L12 TaCo3 (space group Pm-3m), (111) surface
functional: r²SCAN
ΔE_ads(H2O) at the r²SCAN level: -0.86 eV
ΔE_ads(NH3) at the r²SCAN level: -1.25 eV
adsorption energy of H2O relative to that of NH3 at the r²SCAN level: 0.385 eV

LaTmO3 (space group Pnma, no. 62)
functional: r²SCAN
ΔE_ads(H2O) at the r²SCAN level: -0.96 eV